Computed values

When the (100) surface of MnNbF6 in Fm-3m (ending in F over MnNbF4, from the bulk band edges) is calculated with HSE06, the CBM depth below vacuum is 3.58 eV.
We ran r²SCAN+U on the (10-1) surface of monoclinic strontium cobalt tungstate (terminated by O over O and O, from the bulk band edges) and found that its CBM depth below vacuum is 3.29 eV.